Calculated properties

Y12Ni5Ga2 intermetallic in Imm2, #44 by r2SCAN meta-GGA → density 5.38 g/cm³, energy above competing phases 33 meV/atom, cohesive energy 4.47 eV/atom, states at Fermi level 0.65 per eV per atom
nickel iron fluoride (NiFeF6) in R32, #155 by r2SCAN+U (remark: the magnetic order is undecided) → net moment 0.12 μB per atom
TiCoNi2 intermetallic in Cmcm, #63 by r2SCAN meta-GGA → net moment 0.25 μB per atom
LiAlS2 (lithium aluminum disulfide) in Pmc2_1, #26 by r2SCANh → theoretical band gap 4.51 eV
sodium thallium oxide (NaTlO) in P6_3mc, #186 by r2SCAN meta-GGA → density 6.68 g/cm³, energy above competing phases 15 meV/atom
rubidium lutetium manganese telluride (RbLuMnTe3) in Cmcm, #63 by r2SCAN+rVV10 → bulk modulus 24 GPa
manganese nickel silicide (Mn2NiSi6) in Cmmm, #65, no spin by r2SCAN meta-GGA → bulk modulus 184 GPa
PtCu3Te2I3 in P3m1, #156 by HSE06 with spin-orbit coupling → theoretical band gap 0.50 eV
LaCdSb2 in P4/nmm by r2SCAN meta-GGA → net moment 0.00 μB per atom
lithium cadmium selenide (Li2CdSe2) in P3m1, #156 by r2SCAN+rVV10 → energy of formation -1.10 eV per atom
Be2C (beryllium carbide) in Fm-3m, #225 by HSE06 hybrid DFT → theoretical band gap 1.91 eV
SrMg5Bi4 intermetallic in P-3m1, #164 by r2SCAN+rVV10 → energy of formation -0.53 eV per atom
Na2TlAs in Fm-3m by r2SCAN meta-GGA → shear modulus 21 GPa, Young's modulus 52 GPa
potassium scandium hydride (K2ScH4) in I4/mmm, #139 by r2SCAN meta-GGA → net moment 0.00 μB per atom
Li3TcO4 in Cmmm by r2SCAN meta-GGA → energy of formation -1.96 eV per atom
YNi4Au intermetallic in F-43m, #216 by r2SCAN meta-GGA → energy of formation -0.34 eV per atom
barium silver selenide (BaAg2Se2) in P-3m1, #164 by r2SCAN+rVV10 → theoretical band gap 1.08 eV
Fe2(OH)3Cl in R-3m by r2SCAN meta-GGA → density 3.29 g/cm³, energy above competing phases 42 meV/atom, cohesive energy 4.06 eV/atom
AlI2O6F in C2/c, #15 by a learned potential, on a structure that the potential relaxed and DFT didn't → volume by a learned potential, on a structure that it relaxed and DFT didn't 14.62 Å³ per atom, formation energy by a learned potential, on a structure that it relaxed and DFT didn't -1.262 eV per atom, energy above rivals by a learned potential, on a structure that it relaxed and DFT didn't 70 meV per atom
Hf3Ti2Ga4 intermetallic in P6_3/mcm, #193 by r2SCAN meta-GGA → net moment 0.30 μB per atom
Li2Ag4C3O9 in P1, #1 by r2SCAN+D4 → net moment 0.00 μB per atom
AgAuF4 (silver tetrafluoroaurate) in P4/mcc, #124 by r2SCAN meta-GGA → energy above competing phases 51 meV/atom
VTaYLuO8 in I-4, #82 by r2SCAN meta-GGA → energy of formation -3.38 eV per atom
OsOF2 in Cmc2_1, #36 by r2SCAN+rVV10 → largest atomic moment 0.76 μB, magnetisation 0.00 T, lead of parallel spins over the best other order -160 meV per magnetic atom